Simulation summary

crystal  space group  method  enthalpy of formation [eV/atom]
NaAgSnTe2  Pnma  r2SCAN+rVV10  -0.46
FePd  C2/m  r2SCAN meta-GGA  -0.06
Lu5Y6AgO18  Cm  r2SCAN meta-GGA  -3.49
Ca4La6IrPd39Al10  Pmmm  r2SCAN meta-GGA  -0.80
CsSi3P2  Amm2  r2SCAN+rVV10  -0.28
Ta7PtB8  Pmmn  r2SCAN meta-GGA  -0.84
Rb2BaAu4  R-3m  r2SCAN meta-GGA  -0.52
BaAuC6  Pmm2  r2SCAN+rVV10  -0.18